Formula; Space group; Method; Result
tetragonal intermetallic Zr3TcHg2; #123; r2SCAN meta-GGA; "principal component of the electric field gradient at the technetium site 5.95 ×10²¹ V/m²; EFG asymmetry (Tc) 0.05; absolute value of the nuclear quadrupole coupling constant of technetium 18.6 MHz; frequency of the uppermost Tc NQR line 3.09 MHz"
(H3O)Ga(H5O2)F5·2H2O; Pc; r2SCAN+rVV10; "principal component of the electric field gradient at the gallium site 3.99 ×10²¹ V/m²; EFG asymmetry (Ga) 0.18; absolute value of the nuclear quadrupole coupling constant of gallium 16.5 MHz; frequency of the uppermost Ga NQR line 8.29 MHz"
cubic intermetallic Ba6Mg15In8; #225; r2SCAN meta-GGA; "principal component of the electric field gradient at the barium site 8.70 ×10²¹ V/m²; EFG asymmetry (Ba) 0.00; absolute value of the nuclear quadrupole coupling constant of barium 49.7 MHz; frequency of the uppermost Ba NQR line 24.8 MHz; principal component of the electric field gradient at the indium site -1.89 ×10²¹ V/m²; EFG asymmetry (In) 0.00"
NaLu(CO3)2; C2/c; r2SCAN meta-GGA; "principal component of the electric field gradient at the sodium site -0.74 ×10²¹ V/m²; EFG asymmetry (Na) 0.86; absolute value of the nuclear quadrupole coupling constant of sodium 1.87 MHz; frequency of the uppermost Na NQR line 1.05 MHz; principal component of the electric field gradient at the lutetium site 8.74 ×10²¹ V/m²; EFG asymmetry (Lu) 0.54"
TaGa3; Imm2; r2SCAN meta-GGA; "principal component of the electric field gradient at the tantalum site -19.2 ×10²¹ V/m²; EFG asymmetry (Ta) 0.41; absolute value of the nuclear quadrupole coupling constant of tantalum 1469 MHz; frequency of the uppermost Ta NQR line 309 MHz"
monoclinic cesium lithium osmium oxide CsLiOs2O8; #12; r2SCAN meta-GGA; "principal component of the electric field gradient at the cesium site -9.72 ×10²¹ V/m²; EFG asymmetry (Cs) 0.13; absolute value of the nuclear quadrupole coupling constant of cesium 0.807 MHz; frequency of the uppermost Cs NQR line 0.173 MHz; principal component of the electric field gradient at the lithium site -0.067 ×10²¹ V/m²; EFG asymmetry (Li) 0.11"
triclinic C12H32Br2CuO10; #2; r2SCAN+rVV10; "principal component of the electric field gradient at the copper site -6.13 ×10²¹ V/m²; EFG asymmetry (Cu) 0.26; absolute value of the nuclear quadrupole coupling constant of copper 32.6 MHz; frequency of the uppermost Cu NQR line 16.5 MHz; principal component of the electric field gradient at the bromine site 28.4 ×10²¹ V/m²; EFG asymmetry (Br) 0.31"
orthorhombic intermetallic EuZn2; #74; r2SCAN meta-GGA; "principal component of the electric field gradient at the europium site 5.80 ×10²¹ V/m²; EFG asymmetry (Eu) 0.21; absolute value of the nuclear quadrupole coupling constant of europium 127 MHz; frequency of the uppermost Eu NQR line 37.6 MHz; principal component of the electric field gradient at the zinc site 2.32 ×10²¹ V/m²; EFG asymmetry (Zn) 0.47"
NaCuHfTe2S; Cmcm; r2SCAN meta-GGA; "principal component of the electric field gradient at the sodium site -0.28 ×10²¹ V/m²; EFG asymmetry (Na) 0.62; absolute value of the nuclear quadrupole coupling constant of sodium 0.711 MHz; frequency of the uppermost Na NQR line 0.378 MHz; principal component of the electric field gradient at the copper site 2.61 ×10²¹ V/m²; EFG asymmetry (Cu) 0.86"
tetragonal intermetallic ZrNi6Ga; #123; r2SCAN meta-GGA; "principal component of the electric field gradient at the zirconium site 1.56 ×10²¹ V/m²; EFG asymmetry (Zr) 0.00; absolute value of the nuclear quadrupole coupling constant of zirconium 6.65 MHz; frequency of the uppermost Zr NQR line 1.99 MHz; principal component of the electric field gradient at the gallium site -0.50 ×10²¹ V/m²; EFG asymmetry (Ga) 0.00"
hexagonal manganese aluminum silicide MnAl2Si; #194; r2SCAN meta-GGA; "principal component of the electric field gradient at the manganese site -1.00 ×10²¹ V/m²; EFG asymmetry (Mn) 0.87; absolute value of the nuclear quadrupole coupling constant of manganese 7.94 MHz; frequency of the uppermost Mn NQR line 2.15 MHz; principal component of the electric field gradient at the aluminum site -0.69 ×10²¹ V/m²; EFG asymmetry (Al) 0.01"
orthorhombic dimanganese boride; -; r2SCAN meta-GGA; "principal component of the electric field gradient at the boron site 0.92 ×10²¹ V/m²; EFG asymmetry (B) 0.40; absolute value of the nuclear quadrupole coupling constant of boron 0.900 MHz; frequency of the uppermost B NQR line 0.462 MHz"
trigonal SbSeF; #156; r2SCAN+rVV10; "principal component of the electric field gradient at the fluorine site -4.20 ×10²¹ V/m²; EFG asymmetry (F) 0.00"
trigonal silver platinum iodide Ag2PtI6; #162; r2SCAN+rVV10; "principal component of the electric field gradient at the silver site 0.98 ×10²¹ V/m²; EFG asymmetry (Ag) 0.00; principal component of the electric field gradient at the iodine site 73.9 ×10²¹ V/m²; EFG asymmetry (I) 0.12; absolute value of the nuclear quadrupole coupling constant of iodine 1230 MHz; frequency of the uppermost I NQR line 368 MHz"
tetragonal intermetallic Sr2RhSn8; #123; r2SCAN meta-GGA; "principal component of the electric field gradient at the strontium site 1.17 ×10²¹ V/m²; EFG asymmetry (Sr) 0.00; absolute value of the nuclear quadrupole coupling constant of strontium 8.66 MHz; frequency of the uppermost Sr NQR line 1.44 MHz"
monoclinic V2O3(SeO4)2; #15; r2SCAN meta-GGA; "principal component of the electric field gradient at the vanadium site 5.29 ×10²¹ V/m²; EFG asymmetry (V) 0.89; absolute value of the nuclear quadrupole coupling constant of vanadium 6.65 MHz; frequency of the uppermost V NQR line 1.30 MHz; principal component of the electric field gradient at the selenium site -6.93 ×10²¹ V/m²; EFG asymmetry (Se) 0.13"
marcasite-type osmium diantimonide; -; r2SCAN meta-GGA; "principal component of the electric field gradient at the antimony site -25.0 ×10²¹ V/m²; EFG asymmetry (Sb) 0.63; absolute value of the nuclear quadrupole coupling constant of antimony 328 MHz; frequency of the uppermost Sb NQR line 92.3 MHz"
tetragonal intermetallic NbVIr2; #123; r2SCAN meta-GGA; "principal component of the electric field gradient at the niobium site -1.98 ×10²¹ V/m²; EFG asymmetry (Nb) 0.14; absolute value of the nuclear quadrupole coupling constant of niobium 15.4 MHz; frequency of the uppermost Nb NQR line 2.56 MHz; principal component of the electric field gradient at the vanadium site 1.81 ×10²¹ V/m²; EFG asymmetry (V) 0.56"
tetragonal Tl5Se2Cl; #130; r2SCAN+rVV10; "principal component of the electric field gradient at the selenium site -4.50 ×10²¹ V/m²; EFG asymmetry (Se) 0.58; principal component of the electric field gradient at the chlorine site -0.24 ×10²¹ V/m²; EFG asymmetry (Cl) 0.00; absolute value of the nuclear quadrupole coupling constant of chlorine 0.480 MHz; frequency of the uppermost Cl NQR line 0.240 MHz"
orthorhombic Sc3PdGaAl2Ge2; #38; r2SCAN meta-GGA; "principal component of the electric field gradient at the palladium site 0.57 ×10²¹ V/m²; EFG asymmetry (Pd) 0.07; absolute value of the nuclear quadrupole coupling constant of palladium 9.16 MHz; frequency of the uppermost Pd NQR line 2.75 MHz; principal component of the electric field gradient at the gallium site -5.49 ×10²¹ V/m²; EFG asymmetry (Ga) 0.21"
tetragonal intermetallic FeRh5Zn2; #139; r2SCAN meta-GGA; "principal component of the electric field gradient at the iron site -1.58 ×10²¹ V/m²; EFG asymmetry (Fe) 0.00; principal component of the electric field gradient at the zinc site -1.24 ×10²¹ V/m²; EFG asymmetry (Zn) 0.00; absolute value of the nuclear quadrupole coupling constant of zinc 3.66 MHz; frequency of the uppermost Zn NQR line 1.10 MHz"
CaPtSi3; I4mm; r2SCAN meta-GGA; "principal component of the electric field gradient at the calcium site 1.26 ×10²¹ V/m²; EFG asymmetry (Ca) 0.00; absolute value of the nuclear quadrupole coupling constant of calcium 1.24 MHz; frequency of the uppermost Ca NQR line 0.266 MHz"
tetragonal intermetallic FeRuRh6; #123; r2SCAN meta-GGA; "principal component of the electric field gradient at the iron site -0.47 ×10²¹ V/m²; EFG asymmetry (Fe) 0.00; principal component of the electric field gradient at the ruthenium site 2.83 ×10²¹ V/m²; EFG asymmetry (Ru) 0.00; absolute value of the nuclear quadrupole coupling constant of ruthenium 31.4 MHz; frequency of the uppermost Ru NQR line 9.43 MHz"
orthorhombic intermetallic La12Cu5Bi; #71; r2SCAN meta-GGA; "principal component of the electric field gradient at the bismuth site -25.2 ×10²¹ V/m²; EFG asymmetry (Bi) 0.21; absolute value of the nuclear quadrupole coupling constant of bismuth 257 MHz; frequency of the uppermost Bi NQR line 42.7 MHz"